crystal  space group  case  functional  result
Ag2ZnI4  P-42m  -  GFN1-xTB (tight binding)  direction-averaged hole mass m_h (harmonic mean) 0.898 m_e; Hill-averaged shear modulus G_H 7.09 GPa; E_Hill 18.46 GPa; elastic stiffness coefficient c11 21.22 GPa; elastic stiffness coefficient c12 10.79 GPa
KIrS2  R3m  ε_[0001] = +1.5%, uniaxial  DFT-HSE06  a 3.670 Å; c-axis length 20.86 Å; density 6.047 g/cc; ⟨d_NN⟩ 2.583 Å; minimum first-shell distance around K 3.127 Å; d_max from K to its first coordination shell 4.027 Å